{"compound": "Pt6Y2Si", "space_group": "C2/m, monoclinic", "method": "DFT-r2SCAN", "stiffness coefficient c44 [GPa]": 35.6, "stiffness coefficient c55 [GPa]": 37.6, "stiffness coefficient c66 [GPa]": 88.3, "stiffness coefficient c15 [GPa]": 12.5, "stiffness coefficient c25 [GPa]": -3.9, "stiffness coefficient c35 [GPa]": 13.0}
{"compound": "SrIrSn", "space_group": "C2/m", "method": "DFT-r2SCAN", "stiffness coefficient c44 [GPa]": 24.5, "stiffness coefficient c55 [GPa]": 23.7, "stiffness coefficient c66 [GPa]": 43.4, "stiffness coefficient c15 [GPa]": 5.1, "stiffness coefficient c25 [GPa]": 14.0, "stiffness coefficient c35 [GPa]": -8.3}
{"compound": "Pd4Ca2Ge3As", "space_group": "P-4m2, tetragonal", "method": "DFT-r2SCAN", "stiffness coefficient c11 [GPa]": 119, "stiffness coefficient c12 [GPa]": 72.4, "stiffness coefficient c13 [GPa]": 96.7, "stiffness coefficient c33 [GPa]": 134, "stiffness coefficient c44 [GPa]": 18.4, "stiffness coefficient c66 [GPa]": 16.4}
{"compound": "LaSr2Ba3Te6", "space_group": "C2/m, monoclinic", "method": "r2SCAN+rVV10", "stiffness coefficient c46 [GPa]": -6.8}
{"compound": "IrCoLa", "space_group": "C2/m, monoclinic", "method": "DFT-r2SCAN", "stiffness coefficient c46 [GPa]": 12.5}
{"compound": "Al2ZnTe2Se2", "space_group": "C2, monoclinic", "method": "r2SCAN+rVV10", "stiffness coefficient c11 [GPa]": 92.3, "stiffness coefficient c12 [GPa]": 33.0, "stiffness coefficient c13 [GPa]": 12.4, "stiffness coefficient c22 [GPa]": 60.0, "stiffness coefficient c23 [GPa]": 31.9, "stiffness coefficient c33 [GPa]": 71.3}
{"compound": "Al4GaAg5Ba2", "space_group": "Amm2, orthorhombic", "method": "DFT-r2SCAN", "stiffness coefficient c44 [GPa]": 30.5, "stiffness coefficient c55 [GPa]": 46.4, "stiffness coefficient c66 [GPa]": 33.9}
{"compound": "Ga4PdCa", "space_group": "Cmcm, orthorhombic", "method": "DFT-r2SCAN", "stiffness coefficient c44 [GPa]": 37.6, "stiffness coefficient c55 [GPa]": 48.8, "stiffness coefficient c66 [GPa]": 30.3}
{"compound": "KLi4NbO5", "space_group": "P-1", "method": "DFT-r2SCAN", "stiffness coefficient c24 [GPa]": -15.1, "stiffness coefficient c25 [GPa]": 3.0, "stiffness coefficient c26 [GPa]": -0.5, "stiffness coefficient c34 [GPa]": -4.4, "stiffness coefficient c35 [GPa]": 2.7, "stiffness coefficient c36 [GPa]": -5.8}
{"compound": "vaterite CaCO3", "space_group": "C2/c, monoclinic", "method": "DFT-r2SCAN", "stiffness coefficient c46 [GPa]": 1.3}
{"compound": "Tl2Nb6VCl18", "space_group": "R-3", "method": "r2SCAN+U", "stiffness coefficient c11 [GPa]": 53.7, "stiffness coefficient c12 [GPa]": 19.3, "stiffness coefficient c13 [GPa]": 20.1, "stiffness coefficient c33 [GPa]": 67.9, "stiffness coefficient c44 [GPa]": 21.9, "stiffness coefficient c14 [GPa]": -3.4}
{"compound": "VMn3O8", "space_group": "Cmc2_1, orthorhombic", "method": "r2SCAN+U", "stiffness coefficient c44 [GPa]": 72.8, "stiffness coefficient c55 [GPa]": 57.6, "stiffness coefficient c66 [GPa]": 93.1}
{"compound": "Sn2Au2La3", "space_group": "C2/m, monoclinic", "method": "DFT-r2SCAN", "stiffness coefficient c46 [GPa]": 1.3}
{"compound": "In2Ba13", "space_group": "P-1, triclinic", "method": "DFT-r2SCAN", "stiffness coefficient c11 [GPa]": 17.7, "stiffness coefficient c12 [GPa]": 5.6, "stiffness coefficient c13 [GPa]": 4.8, "stiffness coefficient c22 [GPa]": 16.8, "stiffness coefficient c23 [GPa]": 6.4, "stiffness coefficient c33 [GPa]": 19.2}
{"compound": "Nb3Ba5O3F20", "space_group": "P6_3/m, hexagonal", "method": "DFT-r2SCAN", "stiffness coefficient c11 [GPa]": 90.5, "stiffness coefficient c12 [GPa]": 36.9, "stiffness coefficient c13 [GPa]": 31.5, "stiffness coefficient c33 [GPa]": 99.7, "stiffness coefficient c44 [GPa]": 17.3}
{"compound": "Co4Ir", "space_group": "I4/m", "method": "DFT-r2SCAN", "stiffness coefficient c16 [GPa]": -40.6}